## HfTaMo$_2$Ge$_2$ [P4mm, no. 99]
MS-B86bl results
electronic DOS in a window of about ±0.2 eV centered on the Fermi energy: 0.693 states/eV per atom

## MnNi$_7$ [Im$\bar{3}$m, no. 229]
AM05 results
electronic DOS in a window of about ±0.2 eV centered on the Fermi energy: 1.544 states/eV per atom
spin polarisation near the Fermi level: -47.99 %
maximum atom-resolved spin moment: 3.240 μ_B

## Pb$_4$HgTe$_5$ [I4/mmm, no. 139], +2% biaxial strain in the (001) plane, other dimensions held
r2SCAN results
remark: doubtful: the average over energy may be far from the value at the Fermi level itself, and can even change the other way
electronic DOS in a window of about ±0.2 eV centered on the Fermi energy: 0.168 states/eV per atom

## SrMgAg$_2$In$_2$ [P$\bar{3}$m1, no. 164], +1% biaxial strain in the (0001) plane
PBEsol+D3(BJ) results
electronic DOS in a window of about ±0.2 eV centered on the Fermi energy: 0.436 states/eV per atom

## 2H-NbSe$_2$ [P6$_3$/mmc, no. 194], -1% uniaxial strain along [11-20]
HSE06+D3(BJ) results
electronic DOS in a window of about ±0.2 eV centered on the Fermi energy: 0.720 states/eV per atom
strain energy E$_s$: 0.801 meV per atom
tension-positive uniaxial stress: -1.414 GPa

## Hf2TiSe3Te3 [Cm]
r²SCAN+rVV10 results
electronic DOS in a window of about ±0.2 eV centered on the Fermi energy: 0.186 states/eV per atom

## IrNiCu5 [Cm]
r2SCAN results
electronic DOS in a window of about ±0.2 eV centered on the Fermi energy: 0.564 states/eV per atom

## RuCuPtAl [F-43m]
r2SCAN results
remark: doubtful
electronic DOS in a window of about ±0.2 eV centered on the Fermi energy: 0.834 states/eV per atom
maximum atom-resolved spin moment: 0.856 μ_B

## CoCu$_5$Pd$_3$ [Imm2, no. 44], at 10 GPa
LDA results
electronic DOS in a window of about ±0.2 eV centered on the Fermi energy: 0.920 states/eV per atom
spin polarisation near the Fermi level: -65.98 %
maximum atom-resolved spin moment: 1.636 μ_B

## alpha-YC$_2$, +3.6% shear strain between [100] and [001]
PBEsol results
electronic DOS in a window of about ±0.2 eV centered on the Fermi energy: 0.250 states/eV per atom
⟨v$_F$⟩: 9.425 10⁵ m/s
strain energy E$_s$: 0.471 meV per atom
shearing stress: 0.256 GPa

## Hf$_2$TiTe$_6$ [C2/m, no. 12]
r²SCAN+rVV10 results
electronic DOS in a window of about ±0.2 eV centered on the Fermi energy: 0.274 states/eV per atom

## Nb$_2$VC [P6$_3$/mmc, no. 194]
PBEsol results
electronic DOS in a window of about ±0.2 eV centered on the Fermi energy: 0.903 states/eV per atom
spin polarisation near the Fermi level: 2.14 %
maximum atom-resolved spin moment: 1.171 μ_B

## CrCo [P4/mmm, no. 123]
LDA results
electronic DOS in a window of about ±0.2 eV centered on the Fermi energy: 0.753 states/eV per atom
⟨v$_F$⟩: 4.203 10⁵ m/s

## TaB [Cmcm], +1% biaxial strain in the (001) plane
LDA results
electronic DOS in a window of about ±0.2 eV centered on the Fermi energy: 0.218 states/eV per atom
⟨v$_F$⟩: 6.547 10⁵ m/s

## Sr$_2$MoAgO$_6$ [C2/m, no. 12], on the lattice of Ba2MoAgO6
r²SCAN-L results
electronic DOS in a window of about ±0.2 eV centered on the Fermi energy: 0.484 states/eV per atom

## Cr$_3$Co [Cmcm, no. 63]
PBEsol results
remark: doubtful
electronic DOS in a window of about ±0.2 eV centered on the Fermi energy: 0.790 states/eV per atom
spin polarisation near the Fermi level: 52.20 %
maximum atom-resolved spin moment: 1.165 μ_B

## TiVGe$_2$Si$_2$ [F222, no. 22]
r²SCAN+SOC results
electronic DOS in a window of about ±0.2 eV centered on the Fermi energy: 0.348 states/eV per atom

## Hf$_4$Ti$_2$SiGe$_3$ [Amm2, no. 38], -2.4% uniaxial strain along [100]
LDA results
electronic DOS in a window of about ±0.2 eV centered on the Fermi energy: 0.870 states/eV per atom

## Fe$_2$Pt$_2$Ni$_5$ [C2/m, no. 12]
PBEsol results
electronic DOS in a window of about ±0.2 eV centered on the Fermi energy: 1.117 states/eV per atom
spin polarisation near the Fermi level: -66.97 %
maximum atom-resolved spin moment: 2.738 μ_B

## LaIr$_2$Zn$_2$ [I4/mmm, no. 139], +3.6% shear strain between [100] and [001]
mBEEF results
electronic DOS in a window of about ±0.2 eV centered on the Fermi energy: 0.434 states/eV per atom

## IrRhZnGa [F$\bar{4}$3m, no. 216]
LDA results
electronic DOS in a window of about ±0.2 eV centered on the Fermi energy: 0.242 states/eV per atom
⟨v$_F$⟩: 9.169 10⁵ m/s
Hill-averaged shear modulus G$_H$: 112.1 GPa
Young's modulus (Voigt–Reuss–Hill average): 292.6 GPa
single-crystal elastic constant C11: 362.6 GPa
single-crystal elastic constant C12: 194.7 GPa

## AlGa4NSb4 [R3m]
LDA results
electronic DOS in a window of about ±0.2 eV centered on the Fermi energy: 0.124 states/eV per atom

## Sr$_3$MoSe$_6$ [C2/m, no. 12]
OFR2 results
remark: doubtful: a missing or small moment may come from starting with too little spin, or none
electronic DOS in a window of about ±0.2 eV centered on the Fermi energy: 0.621 states/eV per atom

## CsLaGe$_2$O$_6$ [P4/mmm, no. 123]
PBEsol results
electronic DOS in a window of about ±0.2 eV centered on the Fermi energy: 0.141 states/eV per atom

## Mg$_2$Zr$_2$Mn [I4/mmm, no. 139], -3% uniaxial strain along [110]
r2SCAN results
electronic DOS in a window of about ±0.2 eV centered on the Fermi energy: 0.671 states/eV per atom

## Sr$_2$Mn$_4$SnSi$_3$ [Amm2, no. 38]
HSE06 results
electronic DOS in a window of about ±0.2 eV centered on the Fermi energy: 0.307 states/eV per atom
spin polarisation near the Fermi level: 17.24 %
maximum atom-resolved spin moment: 3.803 μ_B

## PbS$_2$ [Fm$\bar{3}$m, no. 225]
r2SCAN results
electronic DOS in a window of about ±0.2 eV centered on the Fermi energy: 1.509 states/eV per atom
⟨v$_F$⟩: 3.122 10⁵ m/s

## AgSnBi2Te4 [P2/m], at 8 GPa
WC results
electronic DOS in a window of about ±0.2 eV centered on the Fermi energy: 0.376 states/eV per atom

## In$_2$B$_2$N$_3$As [P3m1, no. 156]
r²SCAN+rVV10 results
remark: doubtful
electronic DOS in a window of about ±0.2 eV centered on the Fermi energy: 0.405 states/eV per atom

## Pt$_2$SnSi [P2$_1$/m, no. 11]
r2SCAN results
electronic DOS in a window of about ±0.2 eV centered on the Fermi energy: 0.308 states/eV per atom

## L10 AuCu, -3% biaxial strain in the (100) plane
HSE06 results
electronic DOS in a window of about ±0.2 eV centered on the Fermi energy: 0.209 states/eV per atom
⟨v$_F$⟩: 13.18 10⁵ m/s
average in-plane stress (σ$_{xx}$ + σ$_{yy}$)/2 (tensile > 0): -4.516 GPa

## Sc$_3$RuCo$_2$Ga$_3$ [P$\bar{6}$2m, no. 189]
LDA results
electronic DOS in a window of about ±0.2 eV centered on the Fermi energy: 0.933 states/eV per atom